According to HSE06 on r²SCAN geometries, an In atom (bonded to 5 O; 3.36 Å from the defect) at interstitial H (charge -1; as a hydroxyl; nearest metals Zn at 2.4 Å, Zn at 2.6 Å, In at 2.8 Å, Zn at 3.2 Å and In at 3.3 Å) in a-InGaZnO<sub>4</sub> at a low density of 5.53 g/cm³ (remark: such values missed their lab check, which had only other elements; a learned potential made the glass; metals trap two of the electrons, and in HSE06 such forms are almost never as stable as charge +1) has an indium-115 quadrupolar coupling C_Q of 378 MHz.
According to LAK on r²SCAN geometries, an In atom (bonded to 6 O; 2.78 Å from the defect) at interstitial H (charge +1; as a hydroxyl; nearest metals In at 2.5 Å, In at 2.7 Å, In at 2.8 Å, Zn at 2.8 Å and In at 2.9 Å) in a-InGaZnO (In:Ga:Zn = 2:1:2) (remark: such values missed their lab check, which had only other elements; a learned potential made the glass; includes a lasting rearrangement of the glass) has an indium-115 quadrupolar coupling C_Q of 315 MHz.
According to r²SCAN with semicore states, an In atom (bonded to 6 O at 2.11 to 2.28 Å) in a-InGaZnO (In:Ga:Zn = 1:3:2) (pristine, quenched model 5) (remark: such values missed their lab check, which had only other elements; a learned potential made the glass) has an indium-115 quadrupolar coupling C_Q of 132 MHz.
According to LAK on r²SCAN geometries, an In atom (bonded to 5 O at 2.06 to 2.23 Å) in a-InGaZnO (In:Ga:Zn = 2:1:1) (pristine, quenched model 7) (remark: such values missed their lab check, which had only other elements; a learned potential made the glass) has an indium-115 quadrupolar coupling C_Q of 152 MHz.
At the DFT-r2SCAN level, an In atom (bonded to 5 O at 2.04 to 2.35 Å) in amorphous In2O3 (defect-free, quenched sample 1) (remark: such values missed their lab check, which had only other elements; a learned potential made the glass) shows an indium-115 quadrupolar coupling C_Q of 308 MHz and an asymmetry parameter of the nuclear quadrupole interaction of 0.70.
According to r²SCAN with semicore states, an In atom (bonded to 4 O at 2.03 to 2.11 Å) in a-InGaZnO (In:Ga:Zn = 4:2:3) (pristine, quenched model 1) (remark: such values missed their lab check, which had only other elements; a learned potential made the glass) has an indium-115 quadrupolar coupling C_Q of 404 MHz.
According to HSE06 on r²SCAN geometries, an In atom (bonded to 5 O; 3.93 Å from the defect) at an O vacancy (charge +2; the missing O was bonded to 2 In, 1 Ga and 1 Zn; nearest metals In at 2.1 Å, In at 2.3 Å, Ga at 2.4 Å, Zn at 2.9 Å and Ga at 3.3 Å) in amorphous In-Ga-Zn oxide (In:Ga:Zn = 3:1:2) (remark: such values missed their lab check, which had only other elements; a learned potential made the glass; includes a lasting rearrangement of the glass) has an indium-115 quadrupolar coupling C_Q of -225 MHz.
At the HSE06 on r²SCAN geometries level, an In atom (bonded to 6 O; 3.62 Å from the defect) at an O vacancy (charge +2; the missing O was bonded to 2 In and 1 Ga; nearest metals In at 2.5 Å, In at 2.6 Å, Ga at 2.9 Å, Ga at 3.1 Å and In at 3.5 Å) in amorphous In-Ga-O with In:Ga = 3:1 (remark: such values missed their lab check, which had only other elements; a learned potential made the glass; the sign means little, as η is near 1) shows an indium-115 quadrupolar coupling C_Q of -247 MHz.
At the LAK on r²SCAN geometries level, an In atom (bonded to 6 O; 4.00 Å from the defect) at an O vacancy (charge +2; the missing O was bonded to 3 In and 1 Ga; nearest metals In at 2.3 Å, In at 2.3 Å, Ga at 2.5 Å, In at 2.6 Å and In at 3.4 Å) in a-InGaZnO (In:Ga:Zn = 5:1:3) (remark: such values missed their lab check, which had only other elements; a learned potential made the glass) shows an indium-115 quadrupolar coupling C_Q of -120 MHz.
According to LAK on r²SCAN geometries, an In atom (bonded to 5 O at 2.05 to 2.45 Å) in amorphous In-Zn oxide (In:Zn = 1:1) (defect-free, quenched sample 2) (remark: such values missed their lab check, which had only other elements; a learned potential made the glass; the sign means little, as η is near 1) has an indium-115 quadrupolar coupling C_Q of 223 MHz.
At the LAK on r²SCAN geometries level, an In atom (bonded to 5 O at 2.06 to 2.38 Å) in a-InGaZnO (In:Ga:Zn = 1:1:4) (pristine, quenched model 1) (remark: such values missed their lab check, which had only other elements; a learned potential made the glass) shows an indium-115 quadrupolar coupling C_Q of 155 MHz.
According to LAK on r²SCAN geometries, an In atom (bonded to 6 O; 3.70 Å from the defect) at an O vacancy holding one H (charge +1; as H on metal; the missing O was bonded to 1 In, 1 Ga and 2 Zn; nearest metals Zn at 1.6 Å, In at 2.0 Å, Ga at 2.5 Å, Zn at 3.1 Å and Zn at 3.3 Å) in a-InGaZnO (In:Ga:Zn = 1:1:2) (remark: such values missed their lab check, which had only other elements; a learned potential made the glass; includes a lasting rearrangement of the glass) has an indium-115 quadrupolar coupling C_Q of 98 MHz.
According to LAK on r²SCAN geometries, an In atom (bonded to 5 O and 1 H; to 6 O without the defect; 2.21 Å from the defect) at an O vacancy holding one H (charge -1; as H on metal; the missing O was bonded to 4 In; nearest metals In at 2.2 Å, In at 2.2 Å, In at 2.2 Å, In at 2.3 Å and In at 3.6 Å) in amorphous In-Ga-Zn oxide (In:Ga:Zn = 10:1:1) (remark: such values missed their lab check, which had only other elements; a learned potential made the glass; it may ionize in a larger cell; metals trap two of the electrons, and in HSE06 such forms are almost never as stable as charge +1; the sign means little, as η is near 1) has an indium-115 quadrupolar coupling C_Q of -226 MHz.
At the DFT-r2SCAN level, an In atom (bonded to 5 O; 2.16 Å from the defect) at an O vacancy (charge +2; the missing O was bonded to 3 In and 1 Ga; nearest metals Ga at 2.1 Å, In at 2.2 Å, In at 2.6 Å, In at 2.6 Å and Ga at 3.3 Å) in amorphous In-Ga oxide (In:Ga = 2:1) (remark: such values missed their lab check, which had only other elements; a learned potential made the glass) shows an indium-115 quadrupolar coupling C_Q of 208 MHz and an asymmetry parameter of the nuclear quadrupole interaction of 0.23.
According to r²SCAN with semicore states, an In atom (bonded to 5 O at 2.06 to 2.37 Å) in amorphous In-Ga-O with In:Ga = 1:1 (pristine, quenched model 4) (remark: such values missed their lab check, which had only other elements; a learned potential made the glass) has an indium-115 quadrupolar coupling C_Q of 211 MHz.
At the r²SCAN with semicore states level, an In atom (bonded to 6 O at 2.04 to 2.50 Å) in amorphous In-Zn-O with In:Zn = 5:1 (pristine, quenched model 1) (remark: such values missed their lab check, which had only other elements; a learned potential made the glass) shows an indium-115 quadrupolar coupling C_Q of -331 MHz.
At the LAK on r²SCAN geometries level, an In atom (bonded to 4 O and 1 H; to 5 O without the defect; 2.04 Å from the defect) at an O vacancy holding one H (charge +1; as H on metal; the missing O was bonded to 2 In and 1 Zn; nearest metals In at 1.9 Å, In at 2.2 Å, Zn at 3.0 Å, Ga at 3.2 Å and In at 3.7 Å) in a-InGaZnO (In:Ga:Zn = 3:1:1) (remark: such values missed their lab check, which had only other elements; a learned potential made the glass; includes a lasting rearrangement of the glass) shows an indium-115 quadrupolar coupling C_Q of 224 MHz.
According to DFT-r2SCAN, an In atom (bonded to 4 O; to 5 O without the defect; 2.27 Å from the defect) at an O vacancy holding one H (charge -1; as H on metal; the missing O was bonded to 1 In and 2 Ga; nearest metals Zn at 1.7 Å, In at 1.8 Å, In at 2.3 Å, In at 2.4 Å and Ga at 3.5 Å) in amorphous In-Ga-Zn oxide (In:Ga:Zn = 4:1:1) (remark: such values missed their lab check, which had only other elements; a learned potential made the glass; metals trap two of the electrons, and in HSE06 such forms are almost never as stable as charge +1) has an indium-115 quadrupolar coupling C_Q of 276 MHz and an asymmetry parameter of the nuclear quadrupole interaction of 0.49.
According to DFT-r2SCAN, an In atom (bonded to 6 O; 3.72 Å from the defect) at interstitial H (charge -1; as H on metal; nearest metals Ga at 1.8 Å, In at 1.9 Å, Ga at 2.8 Å, In at 3.1 Å and In at 3.3 Å) in amorphous In-Ga-Zn oxide (In:Ga:Zn = 2:2:1) (remark: such values missed their lab check, which had only other elements; a learned potential made the glass; usually not the lowest form at this charge) has an indium-115 quadrupolar coupling C_Q of -184 MHz and an asymmetry parameter of the nuclear quadrupole interaction of 0.78.
According to DFT-r2SCAN, an In atom (bonded to 5 O; 2.95 Å from the defect) at interstitial H (charge -1; as a hydroxyl; nearest metals Ga at 2.4 Å, Ga at 2.4 Å, Ga at 2.5 Å, In at 2.7 Å and In at 2.9 Å) in a-InGaZnO (In:Ga:Zn = 1:4:1) (remark: such values missed their lab check, which had only other elements; a learned potential made the glass; metals trap two of the electrons, and in HSE06 such forms are almost never as stable as charge +1; includes a lasting rearrangement of the glass) has an indium-115 quadrupolar coupling C_Q of 162 MHz and an asymmetry parameter of the nuclear quadrupole interaction of 0.21.